compound; system; method; remark; E_ads (negative for stable adsorption) [eV]
EtSH adsorbed on TiN(111), with a full layer of O in the places of the next N; molecularly adsorbed at 1.08 per nm²; rev-vdW-DF2; "not checked against measurements; an idealized termination"; -0.39